Formula; Symmetry; System; Theory; Remark; γ_surf [J/m²]
ZnCdTe2; I-42d; (103) face; r²SCAN+rVV10; -; 0.54
Sc16ZnCa7Se32; C2/m; (001) face; r²SCAN; may be polar; 0.53
BaAlBO4; Cm; (010) surface; r²SCAN; -; 1.11
Ti5SrO11; P2_1/c; (11-1) face; r²SCAN; -; 0.94
TiNb7; I4/mmm; (114) surface; PBEsol; -; 2.25
CoTiGe; P-62m; (11-20) face; r²SCAN; -; 2.37
VIn8Y7Te16; R-3m; (0001) face; r²SCAN; -; 0.16
Cu2CdSnTe2S2; Fmm2; (012) surface; r²SCAN+rVV10; -; 0.46
Fe3MnTa2; P6_3/mmc; (11-20) face; r²SCAN; -; 2.76
Cr7YNd8O24; P-1; (1-10) face; r²SCAN; -; 1.55
FeTbSi2; P2_1/m; (100) face; r²SCAN; -; 1.54
RhSi2O13P3; P321; (0001) face; r²SCAN; may be polar; 1.12
Zr2CSe MAX phase; P63/mmc; (0001) surface; PBEsol; -; 1.58
In2Pt5Pd5; C2/m; (10-1) face; r²SCAN; -; 1.64
Fe6Ga2Al; C2/m; (10-2) surface; r²SCAN; -; 2.09
Ru2B3; P6_3/mmc; (10-12) face; r²SCAN; -; 2.90